- beta-ErH2 (Fm-3m): LDA+U magnetic moment 0.8 μ_B/atom
- In2Ge2ScGaSe6 (C2): TM (remark: doubtful: it includes the strain energy of another functional's geometry) heat of formation -0.6 eV per atom
- BeMg3S3Se (R3m): DFT (LDA) m_h* (harmonic average over directions) 0.579 m₀
- GeSi2 (P-3m1), +1% biaxial strain in the (0001) plane: DFT-r2SCAN average volume per atom 21 A^3/atom
- Fr2RbH3 (I4/mmm), -3% biaxial strain in the (100) plane, other dimensions held: DFT-PBEsol (remark: without LO-TO splitting) maximum zone-center phonon frequency (no LO-TO splitting) 684 cm^-1
- ordered In0.25Ga0.25Al0.5Sb (No. 115): PET-OMAD-S+D3(BJ) (machine-learned potential) heat of formation 0.0 eV per atom
- CdHgZn2Te4 (P3m1): DFT-r2SCAN lowest optical-branch frequency at the BZ center (negative for an imaginary mode) 19.83 cm^-1, average κ_L at 300 K 1.966 W m-1 K-1, κ_L perpendicular to c at 300 K 2.366 W m-1 K-1, lattice thermal conductivity (κ_xx + κ_yy + κ_zz)/3 at 300 K with one isotope per element 1.998 W m-1 K-1
- SrMgO2 (No. 129): AM05 lowest optical-branch frequency at the BZ center (negative for an imaginary mode) 68.82 cm^-1, average high-frequency dielectric constant 3.635, mean long-wavelength refractive index 1.907, optical birefringence (extraordinary minus ordinary) 0.072